Within r2SCAN, Y8CN3 (R-3m) is found to have a density of electronic states g(E) within roughly 0.4 eV on either side of the Fermi level of 0.679 states/eV per atom.
the Y₂Pt₃Cu (101̄0) surface (P6₃/mmc, hexagonal) (film thickness 9.4 Å) was studied in BEEF-vdW, where its density of electronic states g(E) within roughly 0.2 eV on either side of the Fermi level equals 0.551 states/eV per atom.
the In₃BiTe₄ (100) surface (I4/mmm, tetragonal) (film thickness 6.2 Å) was studied in HSE06, where its calculated energy band gap equals 0.00 eV.
The (10-11) surface of Pd2AuSn4 (R-3m) (7.5 Å film) was studied in vdW-DF-cx, where its work function φ equals 4.36 eV.
Mg₂Hf₂Zn₃Cd (Fmmm, orthorhombic) was studied in PET-OMat-S (machine-learned potential), where its formation energy from the elements equals -0.11 eV/atom.
Cd₂HgTe₃ (Pmn2₁, orthorhombic) was studied in r²SCANh, where its calculated largest eigenvalue gap in the neighborhood of the Fermi level equals 0.948 eV and its calculated electronic gap between occupied and empty levels equals 0.948 eV.
Within SevenNet-0 (machine-learned potential), the (001) surface of Rb4KF5 (I4/m) (11.1 Å film) is found to have a surface energy per unit area of 0.15 J/m².
Within rVV10, Ta7PbW8 (C2/m) (far pair) is found to have a density of electronic states g(E) within roughly 0.4 eV on either side of the Fermi level of 0.697 states/eV per atom.
Within PBEsol, a neutral Ag vacancy (site 1 of 3) in MgPd6Ag5 (C2/m) (36-atom cell, from the pure elements) is found to have a formation energy of 1.60 eV.
Within HSE06, Ta₅VC₃ (P3m1, trigonal) is found to have a density of electronic states g(E) within roughly 0.4 eV on either side of the Fermi level of 0.240 states/eV per atom.
Within PBEsol, YScAgZn (F4̄3m, cubic) is found to have a density of electronic states g(E) within roughly 0.4 eV on either side of the Fermi level of 0.960 states/eV per atom.
Within HSE06, the (101) surface of La4YGa5 (P4/mmm) (14.4 Å film) (remark: doubtful) is found to have a density of electronic states g(E) within roughly 0.2 eV on either side of the Fermi level of 0.431 states/eV per atom.
Si substituting for Ga (site 3 of 3) in InGaP2 (P-4m2) (1 in 8) was studied in r2SCAN, where its calculated largest eigenvalue gap in the neighborhood of the Fermi level equals 1.018 eV and its calculated electronic gap between occupied and empty levels equals 0.000 eV. When InGaP2 (phase not stated) is measured, the band gap is 1.83 eV (p-type).
Within PBEsol, CdZn₂STeSe (Cm, monoclinic) is found to have a mixing energy relative to CdZn₂STe₂ and CdZn₂SSe₂ in the P3m1 structure of 5.951 meV per atom.
A neutral Eu-on-Pt antisite in EuPtSi (P213) (24-atom cell) was studied in PBEsol, where its density of electronic states g(E) within roughly 0.4 eV on either side of the Fermi level equals 2.198 states/eV per atom, its spin polarization ratio near the Fermi energy equals 82.69 %, its net spin magnetic moment per cell equals 62.84 Bohr magnetons and its maximum site-projected spin moment equals 6.796 Bohr magnetons.
Neutral antisite Sb on the In sublattice (site 2 of 4) in In₈P₅As₂Sb (Amm2, orthorhombic) (pure-element reservoirs, 32-atom supercell) was studied in optB88-vdW (remark: doubtful: it includes the strain energy of another functional's geometry), where its formation energy equals 1.51 eV.
An ultrathin sheet of CaMgP₂Se₆ (R3, rhombohedral) (layer count 4) was studied in vdW-DF-cx, where its mh* (harmonic average over directions) equals 0.813 m₀.
A (100) film of VWRu (about 8 Å thick, with Os for the outermost Ru) was studied in r2SCAN, where its work function φ equals 4.04 eV.
Within MACE-MPA-0 (machine-learned potential), a Ti-on-Si substitution in fluorite-type NiSi₂ (site fraction 1/16) is found to have an energy of substitution of -0.74 eV.
TaMo₃Se₇Cl (Cm, monoclinic) (far configuration) was studied in r²SCAN+D3(BJ), where its a-axis lattice constant equals 11.52 Å, its unit-cell parameter b equals 6.636 Å, its unit-cell edge length c equals 12.78 Å and its minimum distance between the two chlorine atoms equals 6.654 Å.
Within r2SCAN, CaLa₂Ni₄Ga₂ (C2/m, monoclinic) is found to have a V/N of 19.3 Å3/atom.
the LiCaGaN₂ (010) surface (P2₁/c, monoclinic) (film thickness 6.9 Å) was studied in PBEsol+D3, where its valence band maximum below the vacuum level equals 3.79 eV.
The (110) surface of Ru2RhNi2Al5 (P4mm) (6.3 Å film) was studied in vdW-DF-C09, where its calculated energy band gap equals 0.00 eV.
Ir₂AuZn₃ (P4/mmm, tetragonal) was studied in HISS, where its calculated energy band gap equals 0.00 eV.